Simulation summary

According to r2SCAN, strontium thioaluminate (SrAl2S4) [Fddd, No. 70] (evaluated at temperature T = 600 K) has a cubic forces at classical thermal displacements percent of harmonic of 23, a four phonon percent of heat carrying phonons scattering of 10 and a tunnelling percent of conductivity of 27.